Simulation summary

## tetragonal FeNbO6Pb2 in #123, fixed Ba2FeNbO6 cell
DFT-PBE results
total magnetic moment per atom: 0.4 μB per atom

## orthorhombic Al2InN3 in #36, under biaxial strain of -2% in the (001) plane
PET-OMat-S (machine-learned potential) results
volume per atom: 12 Å3/atom

## tetragonal Cd2SSe in #115, under biaxial strain of -1.2% in the (001) plane
DFT-PBEsol results
calculated lowest direct bandgap: 0.595 eV

## perovskite AlCTi3
DFT-PBEsol results
remark: without LO-TO splitting
highest phonon wavenumber at q = 0 (without LO–TO splitting): 713 cm-1

## trigonal As2Ge2Te5 in #164, (0001) plane strained biaxially by +2%, remaining dimensions unchanged
HSE06@PBE results
calculated band-gap energy: 0.5 eV

## sphalerite-type CdTe, under uniaxial strain of -2.4% in the [110] direction
DFT-PBE results
mh* (harmonic average over directions): 0.143 m_0
energy relative to the unstrained structure: 2.675 meV per atom
stress along the uniaxial loading direction (positive for tension): -0.955 GPa
experiment: unstrained CdTe (zincblende, F-43m): hole mass = 0.66 m_e

## trigonal As2Ga3P in #156, under uniaxial strain of -2% in the [1-100] direction
DFT-PBEsol results
cell length a: 3.884 Å
cell length c: 19.52 Å
mass per unit volume: 5.014 g/cm3
average distance from each atom to its closest neighbor: 2.387 Å
shortest Ga–X distance (X in the first shell): 2.364 Å
maximum first-shell bond length around gallium: 2.456 Å

## FeCoB2 in I-4m2, -0.75% biaxial strain in the (001) plane
DFT-PBE results
εzz (z normal to the (001) plane): 0.510 %

## trigonal AlInN2 in #156
SevenNet-l3i5 (machine-learned potential) results
formation energy from the elements: -0.6 eV atom⁻¹

## Si7Ge3Sn4 in R3m
DFT-PBE results
DOS near EF (about ±0.4 eV): 0.115 states/eV per atom

## orthorhombic GePt2Si in #31, under biaxial strain of -3% in the (001) plane
PET-MAD-S 1.6 (machine-learned potential) results
volume per atom: 15 Å3/atom

## monoclinic As3Ga5InP3 in #6
MACE-MPA-0+D3(BJ) (machine-learned potential) results
GH: 37.26 GPa
Young's modulus (Voigt–Reuss–Hill average): 96.23 GPa

## Mg2AsI in R3m
GW (G0W0@PBE) results
calculated band-gap energy: 1.7 eV

## orthorhombic FeGa4La2Ni in #38, under biaxial strain of +3.6% in the (001) plane
WC results
calculated band-gap energy: 0.0 eV

## monoclinic AgAu6RbS4 in #8, under uniaxial strain of -2% in the [010] direction
PET-OMat-S (machine-learned potential) results
energy relative to the unstrained structure: 5.435 meV per atom
stress along the uniaxial loading direction (positive for tension): -3.145 GPa

## monoclinic HfO6PbSr2 in #12, fixed Sr2HfRuO6 cell
DFT-PBE results
average distance from each atom to its closest neighbor: 2.109 Å
⟨dNN⟩ (Pb site, 6-fold coordination): 2.117 Å